Calculated properties

ZnMg₂SeS₂ (No. 36) by r2SCAN shifted to the HSE06 gap => refractive index at long wavelengths 2.12, electronic permittivity 4.48, refractive index at 589 nm 2.20, birefringence at long wavelengths 0.027, birefringence at 589 nm 0.034, Abbe number 20
KBrCl₃ (No. 1) by r2SCAN+rVV10 shifted to the HSE06 gap => refractive index at long wavelengths 1.95, electronic permittivity 3.81, refractive index at 589 nm 2.05, birefringence at long wavelengths 0.690, birefringence at 589 nm 0.825, Abbe number 12
HfU₂Tl₂Se₆ (No. 12) by r2SCAN+rVV10 shifted to the HSE06 gap => refractive index at long wavelengths 3.60, electronic permittivity 12.9, refractive index at 589 nm 2.29, birefringence at long wavelengths 1.294, birefringence at 589 nm 0.976, onset of direct absorption at 1 per μm 0.83 eV
YPS (No. 62) by r2SCAN shifted to the HSE06 gap => refractive index at long wavelengths 3.21, electronic permittivity 10.3, refractive index at 589 nm 3.60, birefringence at long wavelengths 0.351, birefringence at 589 nm 0.694, onset of direct absorption at 1 per μm 0.95 eV